First-principles data

HSE06 gives a regular Si–Si bond with an extra F near the interface of SiO2 on Si0.5Ge0.5(001) at its own relaxed lattice constant (within Si0.5Ge0.5, 0.7 Å from interface no. 2) (remark: one site in one model; this method missed its lab check) an isotropic hyperfine coupling constant A_iso of the 29Si nucleus with the most spin density, charge state 0 of -433.5 MHz.